We ran HSE06 hybrid DFT on the (In_Si–Co_i) defect complex in silicon (remark: at or just beyond a band edge in HSE06) and found that its donor level (+/0) above Ev is 0.00 eV and its donor level (+/0) below Ec is 1.15 eV.
When a random alloy of SrZr0.375Sn0.625O3 (space group Pnma, #62) is calculated with r2SCAN meta-GGA, the ΔEf is -2.91 eV per atom.